Simulation summary

InLaGe in P3m1; PBEsol; C44 54.83 GPa; polycrystalline Poisson's ratio ν (Hill average) 0.251; polycrystalline longitudinal elastic wave velocity vl 3.897 km s⁻¹; isotropic aggregate VS 2.247 km s⁻¹; Debye temperature derived from elastic moduli 250.8 K
Al3Ir4Hf in P4/mmm; PBEsol; cell volume per atom 14 A^3/atom
Al9Nb2Ti in Fmmm; PBEsol; cell volume per atom 16 A^3/atom
Cs2NaLiSe2 in P-4m2; WC; cell volume per atom 31 A^3/atom
MgLaNi2P2 in P-3m1, -1% biaxial strain in the (11-20) plane; r2SCAN; softest optical mode frequency at q = 0 (negative if unstable) 117.5 cm-1
La2Ni4ZnGe3 in P-4m2; PBEsol; D(E) averaged from about 0.2 eV below to about 0.2 eV above EF 0.655 states/eV per atom
perovskite strontium ferrate(IV); WC; D(E) averaged from about 0.2 eV below to about 0.2 eV above EF 0.226 states/eV per atom; spin polarization near the Fermi level -28.57 %; largest on-site spin moment 2.779 μB; vs experimental value: ordered moment 2.7 μB (cubic perovskite, for Fe, 77 K, stoichiometric, helical order)
Al2AuAgS4 in I-4; LDA; cell volume per atom 20 A^3/atom
AlBNAs in Amm2; PET-OMat-S+D3(BJ) (machine-learned potential); softest optical mode frequency at q = 0 (negative if unstable) 197.0 cm-1
Ir4TaMg3 in P4/mmm; r2SCAN; phonon-limited basal-plane resistivity at room temperature 5.442 micro-ohm cm; phonon-limited resistivity along the c axis at room temperature 3.230 micro-ohm cm; electron-phonon coupling parameter 0.115; 300 K electron mean free path 38.29 nm
rutile GeO2 in P42/mnm, +2.4% uniaxial strain along [110], other dimensions held; r2SCAN; avg. NN distance rNN 1.886 Å; min. Ge–1NN distance 1.878 Å; maximum distance from Ge to its first-shell neighbors 1.963 Å
Re2V in I4/mmm; r2SCAN; cell volume per atom 14 A^3/atom